DFT results

compound & symmetry & system & theory & remark & result & experimental value \\
\hline
ZrPtS4 & C2/m & +0.8% uniaxial strain along [001] & PET-OMAD-S+D3(BJ) (machine-learned potential) & - & minimum optical phonon frequency ω$_{min}$ at the Γ point (imaginary modes negative) -97.41 cm⁻¹ & - \\
Pd$_{2}$ZnBi & Fm-3m & at the lattice parameters of Pd$_{2}$AgBi & DFT (PBE) & - & minimum optical phonon frequency ω$_{min}$ at the Γ point (imaginary modes negative) 89.50 cm⁻¹ & - \\
CaZrSb$_{2}$Si$_{2}$ & Imm2 & - & PET-MAD-S 1.6 (machine-learned potential) & - & minimum optical phonon frequency ω$_{min}$ at the Γ point (imaginary modes negative) -72.56 cm⁻¹ & - \\
CoZrP$_{2}$ & P4/nmm & - & DFT (PBE) & - & minimum optical phonon frequency ω$_{min}$ at the Γ point (imaginary modes negative) 96.40 cm⁻¹ & - \\
palladium & Fd-3m & - & CHGNet 0.3.0 (machine-learned potential) & - & minimum optical phonon frequency ω$_{min}$ at the Γ point (imaginary modes negative) -67.82 cm⁻¹ & - \\
SnSi$_{5}$Ge$_{6}$ & Pm & - & PET-OMAD-S (machine-learned potential) & - & minimum optical phonon frequency ω$_{min}$ at the Γ point (imaginary modes negative) 39.08 cm⁻¹ & - \\
KSnAs & P6$_{3}$/mmc & - & SevenNet-l3i5 (machine-learned potential) & - & minimum optical phonon frequency ω$_{min}$ at the Γ point (imaginary modes negative) -67.28 cm⁻¹ & - \\
forsterite (dimagnesium silicate) & - & at 1.5 GPa & DFT (PBEsol) & - & minimum optical phonon frequency ω$_{min}$ at the Γ point (imaginary modes negative) 100.9 cm⁻¹; average electronic part of the relative permittivity 2.871; directionally averaged long-wavelength refractive index 1.694 & Mg2SiO4 (orthorhombic, Pnma) at ambient pressure: refractive index 1.65 (at 589 nm) \\
Li2TaNbO6 & R3 & - & DFT (PBEsol) & - & minimum optical phonon frequency ω$_{min}$ at the Γ point (imaginary modes negative) 145.3 cm⁻¹ & - \\
CaLa2SnO6 & P21/c & - & MACE-MPA-0 (machine-learned potential) & - & minimum optical phonon frequency ω$_{min}$ at the Γ point (imaginary modes negative) 73.40 cm⁻¹ & - \\
4H-germanium & - & - & PET-MAD-S 1.6 (machine-learned potential) & - & minimum optical phonon frequency ω$_{min}$ at the Γ point (imaginary modes negative) 47.83 cm⁻¹ & - \\
CaMgFeH$_{6}$ & F-43m & -0.75% (110) biaxial strain & SevenNet-0 (machine-learned potential) & - & minimum optical phonon frequency ω$_{min}$ at the Γ point (imaginary modes negative) -309.4 cm⁻¹ & - \\
Sr2TiMoTe6 & P-3m1 & - & MACE-MPA-0 (machine-learned potential) & doubtful: it relaxed to a cell whose proportions differ from the given one's by over 8% & minimum optical phonon frequency ω$_{min}$ at the Γ point (imaginary modes negative) -45.97 cm⁻¹ & - \\
Fe$_{3}$CoB$_{4}$ & Pm & - & PET-OMat-S (machine-learned potential) & - & minimum optical phonon frequency ω$_{min}$ at the Γ point (imaginary modes negative) 195.9 cm⁻¹ & - \\
anatase titanium(IV) oxide & - & - & SevenNet-0+D3(BJ) (machine-learned potential) & - & minimum optical phonon frequency ω$_{min}$ at the Γ point (imaginary modes negative) 95.18 cm⁻¹ & - \\
InGa$_{2}$AlS$_{6}$ & R3 & - & MACE-MPA-0 (machine-learned potential) & - & minimum optical phonon frequency ω$_{min}$ at the Γ point (imaginary modes negative) 62.60 cm⁻¹ & - \\